First-principles data

r²SCAN run on bcc Mo Σ19 (116)[1-10] symmetric tilt grain boundary containing Bi, one solute atom per 0.61 nm² (remark: not checked against measurements) finished: free-surface segregation energy from a substitutional site in bulk Mo (negative if bound) (solute at its most stable site on either fracture surface) = -4.75 eV
HSE06 on r2SCAN geometries run on amorphous In-Ga oxide (In:Ga = 3:1), In atom (bonded to 7 O; to 6 O without the defect; 2.70 Å from the defect) at interstitial H (charge +1; as a hydroxyl; nearest metals In at 2.7 Å, In at 2.7 Å, In at 2.8 Å, In at 2.9 Å and In at 3.0 Å) (remark: such values missed their lab check, which had only other elements; a learned potential made the glass; includes a lasting rearrangement of the glass; the sign means little, as η is near 1) finished: quadrupole coupling C_Q of ¹¹⁵In = -227 MHz
rev-vdW-DF2 run on stack of two identically oriented GeI2 monolayers arranged as AbC AbC, sites lettered from the bottom, anions in capitals (remark: not checked against measurements) finished: valence band maximum relative to the vacuum above = -5.985 eV, conduction band minimum relative to the vacuum above = -3.954 eV
dielectric-dependent range-separated hybrid r2SCAN run on substitutional defect Zn_S in an unsupported 2H-WS2 sheet one monolayer thick (remark: such values missed their lab check) finished: transition level above valence band (+1/0) = 0.73 eV, transition level below conduction band (+1/0) = 2.20 eV, transition level relative to the vacuum level (+1/0) = -5.70 eV, transition level above valence band (0/-1) = 2.09 eV, transition level below conduction band (0/-1) = 0.84 eV, transition level relative to the vacuum level (0/-1) = -4.34 eV
HSE run on zinc-blende gallium phosphide (space group F-43m, no. 216), Au atom occupying a Ga lattice site, in its lowest form at each charge (remark: not checked against measurements) finished: relaxation volume (charge -1, Fermi level at the valence band top) = 2.4 Å³, relaxation volume (charge -1, Fermi level at the conduction band bottom) = 5.6 Å³, slope of the formation energy with tensile biaxial strain in the (001) plane (charge -1, Fermi level at the valence band top, minimum over orientations) = -89 meV/%, slope of the formation energy with tensile biaxial strain in the (001) plane (charge -1, Fermi level at the valence band top, maximum over orientations) = 22 meV/%, slope of the formation energy with tensile strain under uniaxial stress along [110] (charge -1, Fermi level at the valence band top, minimum over orientations) = -43 meV/%, slope of the formation energy with tensile strain under uniaxial stress along [110] (charge -1, Fermi level at the valence band top, maximum over orientations) = 11 meV/%
r2SCAN with a full core hole run on a-InGaZnO (In:Ga:Zn = 10:1:1), O atom (neighbours Ga at 2.00 Å (which has 5 O), In at 2.09 Å (5 O), In at 2.15 Å (5 O), In at 2.36 Å (6 O)), defect-free, quenched sample 6, 1 eV broadening, energy scale calibrated to ZnO's measured peak (remark: not checked against measurements; a learned potential made the glass) finished: peak cross-section of the O K-edge absorption (1st of 2 peaks) = 1.02 Mb, peak cross-section of the O K-edge absorption (2nd of 2 peaks) = 0.79 Mb
harmonic transition-state theory on rev-vdW-DF2 run on reaction HI* → H* + I* on Ir(111) precovered with 1.9 hfac per nm², 1.61 nm² cell, hfac: hexafluoroacetylacetonate (remark: this method missed its lab check on clean surfaces' barriers; any barrier to entering the layer is left out; the saddle is mainly another motion than the bond's breaking) finished: log10 of the reaction probability per collision from the gas (300 °C, if the layer doesn't block it) = 0.0
TASK on r2SCAN+rVV10 geometries run on O-doped 2H-WSe2 (P63/mmc, 6.25% of Se sites substituted, 2.0×10²¹ cm⁻³), bulk layered crystal, periodic array of neutral dopants, at the undoped r2SCAN+rVV10 lattice, no spin-orbit coupling (remark: not checked against measurements) finished: shift on doping of the lowest level into which the conduction band edge splits = 0.066 eV, spectral weight of the lowest level into which the conduction band edge splits = 53 %, shift on doping of the second-lowest level into which the conduction band edge splits = 0.122 eV, spectral weight of the second-lowest level into which the conduction band edge splits = 15 %, shift on doping of the third-lowest level into which the conduction band edge splits = 0.274 eV, spectral weight of the third-lowest level into which the conduction band edge splits = 20 %
RPBE on r2SCAN geometries run on dimolybdenum carbide (Mo2C) (space group Pbcn, no. 60), vacancy-mediated migration of Mn, on Mo's site, paired with a vacancy of Mo, axes a < c < b (remark: not checked against measurements) finished: solute-vacancy binding energy (positive if they attract) = 0.18 eV
r2SCAN-D4/SMD//B3LYP-D4 run on the aqueous cleavage of the Si-Ge bond of Si(GeH3)(SiH3)(OH)-GeH3 (a cluster model of SiGe) by F⁻, 3 further explicit waters, etchant at 1 mol/L, associative path (remark: this method missed its lab check; the vibrations don't confirm a saddle) finished: Gibbs energy of the first transition state relative to the separated reactants (Si-F forms, 25 °C) = 34.6 kJ/mol
r2SCAN+rVV10 run on In_5 cluster on the clean TaC(100) surface, lowest heaped or upright form finished: shortest In-In distance within the cluster = 3.04 Å, shortest distance to a surface C atom = 2.38 Å, net Bader charge on the cluster = 0.48 e, net Hirshfeld spin moment on the cluster = 0.0 μB, adhesion energy against the free cluster frozen in this shape (positive if bound) = 6.98 eV
r²SCAN run on tin dioxide (SnO2) (space group P42/mnm, no. 136), rutile-type structure, in shear on (010) along [001], other stresses relaxed finished: strain normal to the plane (at 21% shear strain) = 1.4 %, strain normal to the plane (at 24.5% shear strain) = 1.6 %, strain normal to the plane (at 28% shear strain) = 1.6 %, strain normal to the plane (at 31.5% shear strain) = 1.7 %, strain normal to the plane (at 35% shear strain) = 1.9 %, strain normal to the plane (at 38.5% shear strain) = 2.4 %
B3LYP-D4/C-PCM run on SiF3-N(SiH3)2 + HF reaction in water (Si–N bond breaking, silicon nitride cluster model), 2 further explicit waters, etchant at 1 mol/L, associative path (remark: this method missed its lab check; ωB97M-V's Si-N barriers are far below those from measured etch rates) finished: Gibbs energy rise at 25 °C (between the two points that set ωB97M-V's barrier) = 40.3 kJ/mol
DD-r2SCAN run on IGZO (InGaZnO4) (space group P2/m, no. 10), complex formed by a Ga-on-Zn antisite and the O self-interstitial, with its cations ordered, net spin 1 μB at charge 0 and 0 μB at charge -1 (remark: one charge is never the lowest (negative U); such values missed their lab check) finished: vertical photoionization energy (electron release from charge -1) = 3.15 eV, vertical emission energy if radiative (hole capture at charge -1) = 0.93 eV
LAK on r2SCAN geometries run on amorphous In-Zn oxide (In:Zn = 2:1), O atom (bonded to 3 In; 3.35 Å from the defect) at interstitial H (charge +1; as a hydroxyl; nearest metals Zn at 2.3 Å, In at 2.6 Å, In at 2.7 Å, In at 2.8 Å and In at 3.0 Å) (remark: such values missed their lab check; a learned potential made the glass) finished: quadrupole coupling C_Q of ¹⁷O = 2.90 MHz
HSE06 on r2SCAN geometries run on amorphous In-Ga-Zn oxide (In:Ga:Zn = 3:2:1), O atom (bonded to 3 In; 2.34 Å from the defect) at interstitial H (charge -1; as H on metal; nearest metals Ga at 1.7 Å, In at 2.1 Å, In at 2.1 Å, In at 2.9 Å and Ga at 3.2 Å) (remark: such values missed their lab check; a learned potential made the glass; usually not the lowest form at this charge) finished: quadrupole coupling C_Q of ¹⁷O = 5.06 MHz
rev-vdW-DF2 run on the reaction CH3CH2CH2CH2* → CH3CH2CH2CH* + H* on Al/Cu-terminated θ-CuAl2(101) (remark: not checked against measurements) finished: reaction energy (each species adsorbed separately) = 0.56 eV
r²SCAN run on an O vacancy near the interface of SiO2 on Si0.5Ge0.5(001) strained to Si, 5.7 Å into the amorphous SiO2 from interface 1, total charge 0, reaction: Si-Si + HF → Si-F + H-Si (remark: one path at one site in one model; the reactants have a lower arrangement; only H's modes are counted; not checked against measurements) finished: zero-point correction to the forward barrier (with hydrogen) = -0.155 eV, zero-point correction to the forward barrier (with deuterium) = -0.109 eV, zero-point correction to the reverse barrier (with hydrogen) = -0.110 eV, zero-point correction to the reverse barrier (with deuterium) = -0.078 eV, zero-point correction to the reaction energy (with hydrogen) = -0.045 eV, zero-point correction to the reaction energy (with deuterium) = -0.032 eV
r²SCAN run on Si vacancy with added 3 H near the interface of SiO2 on the polar faces of 4H-SiC, 0.7 Å into the 4H-SiC from interface 1, the Si face, (0001), of 4H-SiC against SiO2 (remark: one site in one model; includes a wider rearrangement of the stack; its rebonding leaves an atom further out short of a bond; a broken-symmetry spin state; not checked against measurements) finished: binding energy (positive if bound) relative to 3 free H atoms (charge -1 before and after) = 12.05 eV
HSE run on Hf substituting for Al near the a-HfO2/a-Al2O3 interface, 1.1 Å into the amorphous Al2O3 from interface 1, at a site bonded to 5 O (remark: one site in one model) finished: net spin moment (charge state -1) = 0.00 μB, length of the Hf atom's shortest bond, to O (charge state -1) = 2.007 Å, intrinsic atomic orbital (IAO) charge of the Hf atom (charge state -1) = 1.36 e
CCSD(T)//ωB97X-D3(BJ) run on gas-phase dissociative ionization e⁻ + ScCl2(NEtMe) → ScCl2 + NEtMe⁺ (rearranged) + 2 e⁻ (remark: not checked against measurements) finished: thermochemical threshold energy at 0 K = 9.52 eV
LAK ΔSCF on r2SCAN geometries run on amorphous In-Zn oxide (In:Zn = 1:3), O atom (of a hydroxyl; neighbours Zn at 2.06 Å (which has 4 O), Zn at 2.07 Å (4 O), In at 2.18 Å (6 O); H at 0.979 Å; 0.98 Å from the defect) at interstitial H (charge +1; as a hydroxyl; nearest metals Zn at 2.3 Å, Zn at 2.5 Å, Zn at 2.5 Å, Zn at 2.5 Å and In at 2.6 Å) (remark: a learned potential made the glass; without the cell's charged background, about 0.2 eV higher per unit of positive charge) finished: core-level O 1s binding-energy shift (relative to its element's mean in the defect-free film) = 2.12 eV
HSE run on O_3≡Ge• center near the Ge(001)/nitrided GeO2 interface, 5.1 Å into the amorphous GeO2 from interface 1, total charge 0, reaction: Ge• + HF → Ge-F + H (remark: one path at one site in one model; the released atom ends up bonded, not free; an end point may not be fully relaxed; not checked against measurements) finished: energy of the initial state relative to the neutral dangling bond alone and HF in the gas = -0.20 eV
PBEsol ΔSCF on r2SCAN+rVV10 geometries run on (101) surface of α-cristobalite SiO2 with a single-silanol density of 4.9 nm⁻², Cl atom (in ClHO2V; bonded to V) of the adsorbed product of the step O-VOCl2* + H2O → O-VOCl(OH)* + HCl (earlier: VOCl3 binds at O-H and loses Cl as HCl), coverage 0.61 per nm² (remark: not checked against measurements; the product may have lower forms) finished: core-level Cl 2p3/2 binding-energy shift (relative to Cl bonded to V in gaseous VOCl3) = -1.16 eV